Computed values

Formula & Space group & System & Theory & E$_{surf}$ [J m-2] \\
\hline
La$_{3}$AgGeS$_{7}$(11-20) slab & P6$_{3}$ & top layer half a plane of Ag$_{2}$Ge$_{2}$S$_{2}$, then S & r²SCAN & 0.8 \\
TeSO$_{5}$(001) slab & P-1 & top layer O (out of SO), then O, O, S (out of SO) and O & r2SCAN+rVV10 & 0.6 \\
LaCuW$_{2}$O$_{8}$(100) slab & P-1 & top layer O, then O and LaO & r²SCAN & 0.5 \\
CrN(10-10) slab & P6$_{3}$/mmc & top layer N, then 2 Cr & r²SCAN & 2.1 \\
Ruddlesden-Popper Ba2ZrO4 & I4/mmm & (110) surface, ending in half a plane of O over Ba2ZrO2 & r²SCAN & 1.0 \\
TaSn$_{2}$(011) slab & Fddd & top layer Sn, then Ta & r²SCAN & 1.1 \\
C15 HfNi2 & Fd-3m & (110) surface, ending in half a plane of Ni over HfNi & r²SCAN & 2.3 \\
antifluorite Rh$_{2}$As(110) slab & - & top layer Rh$_{2}$As, then Rh$_{2}$As & r²SCAN & 1.6 \\
NdZnSn(10-10) slab & P6$_{3}$/mmc & top layer 0.5 Nd (out of 2 Nd), then Zn (out of ZnSn), Sn (out of ZnSn), 1.5 Nd (out of 2 Nd) and ZnSn & r²SCAN & 1.4 \\
Be$_{2}$TeSe(110) slab & P-4m2 & top layer half a plane of Be, then TeSe & r²SCAN & 0.7 \\
Ba$_{3}$Ag(010) slab & Cmcm & top layer Ba, then 2 Ba & r²SCAN & 0.3 \\
Hf$_{2}$Ga$_{3}$(010) slab & Fdd2 & top layer half a plane of Ga, then Hf & r²SCAN & 1.9 \\
Cs2Li2GeO4 & P-1 & (001) surface, ending in Cs over O & r²SCAN & 0.3 \\
Cs$_{4}$B$_{9}$S$_{9}$(1-10) slab & P-1 & top layer S, then Cs & r²SCAN & 0.1 \\
Co$_{3}$Pt$_{5}$(100) slab & P4/mmm & top layer half a plane of Co$_{2}$Pt$_{2}$, then CoPt$_{3}$ & r²SCAN & 2.2 \\
SrRhPt(011) slab & Imma & top layer half a plane of Pt, then Sr & r²SCAN & 1.3 \\
Ni$_{2}$SnP(201) slab & Pnma & top layer Sn, then Ni & r²SCAN & 1.2 \\
antiperovskite Y$_{3}$AlC(110) slab & - & top layer half a plane of Y, then YAlC & r²SCAN & 1.4 \\
CaScO(AsO4) & C2/c & (110) surface, ending in O over CaOAs & r²SCAN & 0.9 \\
BaAu$_{2}$Al(101) slab & Pnma & top layer Ba, then Au & r²SCAN & 0.8 \\
TlCuHfS3 & Cmcm & (010) surface, ending in Tl over 2 S & r²SCAN & 0.2 \\
beta-SrCN2 & R-3m & (01-12) surface, ending in N over SrC & r²SCAN & 0.4 \\
Sb$_{4}$Se$_{3}$S$_{3}$(010) slab & Pmc2$_{1}$ & top layer S, then Sb, Se, Se and Sb & r2SCAN+rVV10 & 0.4 \\
Co3Sn2 & Pnma & (100) surface, ending in Sn over Co & r²SCAN & 1.3 \\